DFT results

1. monoclinic Sn6Se3S2 (No. 12): r2SCAN-L (remark: doubtful: it includes the strain energy of another functional's geometry) energy of formation -0.3 eV/atom
2. (010) monoclinic SrSbS2I surface (No. 11), film thickness 10.5 Å: HISS ionization energy 6.0 eV
3. tetragonal Ti2Ni2Al (No. 127): MEAM (force field) (remark: doubtful: it relaxed to a cell whose proportions differ from the given one's by over 8%) volume 14 Å³/atom
4. orthorhombic Ti2TaSi6 (No. 21): PBEsol volume 14 Å³/atom
5. tetragonal Ti3RuPd4 (No. 123), Pt on the Pd site (PtPd) (next to 8 Pd, 1 Ru and 5 Ti), substituted fraction x = 1/16: PBEsol substitution energy -0.4 eV
6. rhombohedral InGa3N2As2 (No. 160): r2SCAN elastic constant C44 37.44 GPa, Poisson's ratio (Hill average) 0.290, Vickers hardness (empirical estimate) 6.704 GPa, longitudinal speed of sound in a polycrystal 5.068 km/s, transverse speed of sound in a polycrystal 2.758 km/s, elastic Debye temperature 350.5 K
7. (010) orthorhombic SnGe3 surface (No. 44), hydrogen-terminated film, 13.7 Å thick: HSE06 (remark: doubtful) computed smallest direct gap 0.213 eV
8. (11-20) rhombohedral Fe2PtNi surface (No. 166), film thickness 3.9 Å: EAM (force field) surface energy 2.4 J/m2
9. tetragonal Au2AgIn2Sn (No. 115): r2SCAN+rVV10 density of states within about 0.4 eV of the Fermi level 0.342 states/eV per atom
10. rhombohedral Y3AlO (No. 166), Sn on the Al site (SnAl), substituted fraction x = 1/7: HSE06 substitution energy -0.4 eV
11. (010) orthorhombic Si2GeSn surface (No. 42), hydrogen-terminated film, 19.4 Å thick: LDA (remark: doubtful: it includes the strain energy of another functional's geometry) surface energy relative to the bulk and H2 molecules 0.204 J/m²
12. Ti5NbIr6 (Immm), (010) surface, 10.5 Å film: HISS density of states within about 0.2 eV of the Fermi level 0.387 states/eV per atom
13. (010) monoclinic Pd5Au surface (No. 12), film thickness 12.4 Å: HSE12s computed band gap 0.0 eV
14. MnPt2Al (P4/mmm), (110) surface, 4.0 Å film: PBEsol+DMFT (remark: not the ground state) computed band gap 0.0 eV
15. tetragonal RbCuCl3 (No. 139), neutral Rb-site vacancy (VRb), 40-atom host supercell: r2SCAN mean outward shift of the defect site's first shell of neighbours 0.027 Å, largest shift of a host atom 0.086 Å
16. Zr4TiC5 (R-3m), neutral N interstitial, 30-atom cell: LDA density of states within about 0.4 eV of the Fermi level 0.190 states/eV per atom
17. D03 Fe3Ga (Fm-3m), Cu substituting for Fe (next to 8 Fe), 1 in 24: PBEsol lattice constant a 5.668 Å, mean distance from the doped site to its 8 nearest neighbours 2.446 Å, change in volume per atom 0.060 %
18. hexagonal Sc6CuTe2 (No. 189), neutral Cu antisite on the Te site (CuTe), 27-atom simulation cell, with respect to the elemental phases: r2SCAN defect formation energy 3.2 eV
19. ZnIn8, (100) slab, ≈10-Å-thick layer, film plane {110} in the underlying cubic frame, outermost In exchanged for Mg: r2SCAN work function 3.7 eV
20. trigonal Ti2W (No. 164), Nb on the Ti site (NbTi), substituted fraction x = 1/36: HSE06 (remark: doubtful: the cells may differ in a second way, such as a distortion that only some of them made, so their differences needn't come from the stated change) density of states within about 0.4 eV of the Fermi level 0.951 states/eV per atom
21. monoclinic AgGe2AsP2 (No. 9): r2SCAN mean distance from P to its 4 nearest neighbours 2.398 Å, mean distance from As to its 4 nearest neighbours 2.471 Å
22. (010) orthorhombic Rh2B surface (No. 62), film thickness 7.5 Å: WC computed band gap 0.0 eV
23. tetragonal Cu2MoSe4 (No. 111), atomically thin sheet, 1-layer-thick film: r2SCAN+rVV10 mean distance to the nearest neighbour 2.374 Å, height between the outermost atoms 2.808 Å, lattice constant a 5.512 Å
24. trigonal CaGe2 (No. 164), neutral Ge-site vacancy (VGe) (site 3 of 4), 36-atom supercell, Ge-rich conditions: r2SCAN defect formation energy 2.3 eV